Computed values

polar Pca2₁ phase of HfO$_{2}$ with 6.25 cat.% Ca and compensating vacancies on 3.12% of O sites, (001) epitaxial film, -2% biaxial strain, alloy modeled by one Hf$_{30}$Ca$_{2}$O$_{62}$ SQS, polarization reversal of 32 formula units along the lowest path found without constraints | r2SCAN+rVV10 (remark: not checked against measurements; the path passes a structure below both polar states) | ferroelectric switching barrier: 28.1 meV per formula unit
polar Pca2₁ phase of ZrO$_{2}$ with 6.25 cat.% Lu and compensating vacancies on 1.56% of O sites, (001) epitaxial film, -2% biaxial strain, alloy modeled by one Zr$_{30}$Lu$_{2}$O$_{63}$ SQS, polarization reversal of 32 formula units along the lowest path found without constraints | r²SCAN (remark: not checked against measurements) | ferroelectric switching barrier: 26.2 meV per formula unit
wurtzite ZnO alloyed with Be at 25% of the cation sites, uniform switching path through layered-hexagonal, (0001) film, ε$_{biax}$ = -1%, one quasirandom Zn$_{36}$Be$_{12}$O$_{48}$ cell | DFT-LDA (remark: not checked against measurements) | ferroelectric switching barrier: 288.6 meV per formula unit | total energy change on polarization reversal with the dopant configuration frozen: -3.0 meV per formula unit | ferroelectric polarization P$_{s}$ along c, half of the total reversal 2P_s: 99.6 μC/cm2
polar orthorhombic (Pca21) ZrO2 with Mg on 3.12% of the cation sites and Mo on 3.12% of the cation sites, stress-free, one quasi-random Zr30MgMoO64 cell, lowest unconstrained path found for polarization reversal in 32 formula units | GGA-PBEsol (remark: not checked against measurements) | ferroelectric switching barrier: 21.7 meV per formula unit
cation-codoped polar orthorhombic HfO$_{2}$ containing Ca (3.12% of cation sites) and Mo (3.12% of cation sites), no applied stress, Hf$_{30}$CaMoO$_{64}$ quasirandom supercell (one configuration), homogeneous reversal via polar-spacer layer interchange | r2SCAN+rVV10 (remark: not checked against measurements; another path to the same state is lower) | ferroelectric switching barrier: 76.0 meV per formula unit
wurtzite AlN co-doped with Ca (8.33% of cation sites) and Zr (8.33% of cation sites), (0001) epitaxial film, +2% biaxial strain, alloy modeled by one Al$_{40}$Ca$_{4}$Zr$_{4}$N$_{48}$ SQS, polarization reversal of 48 formula units along the lowest path found without constraints | HSE06 on r2SCAN+rVV10 geometries (remark: not checked against measurements) | ferroelectric switching barrier: 60.1 meV per formula unit
substoichiometric polar Pca2_1 ZrO$_{2}$ with uncompensated oxygen vacancies occupying 3.12% of the O sublattice, (001) film at +2% biaxial strain, Zr32O62 cell, lowest unconstrained path found for polarization reversal in 32 formula units | DFT-LDA (remark: not checked against measurements; the path passes a structure below both polar states; a path that begins at a vacancy wasn't tried) | ferroelectric switching barrier: 25.3 meV per formula unit